DFT results

When an O atom (bonded to 1 In, 1 Ga and 2 Zn; 3.02 Å from the defect) at an O vacancy holding one H (charge +1; as H on metal; the missing O was bonded to 3 In; nearest metals In at 2.0 Å, In at 2.1 Å, In at 2.3 Å, Zn at 3.1 Å and In at 3.1 Å) in amorphous InGaZnO4 is calculated with LAK on r2SCAN geometries (remark: such values missed their lab check; a learned potential made the glass), the C_Q(¹⁷O) is -1.64 MHz.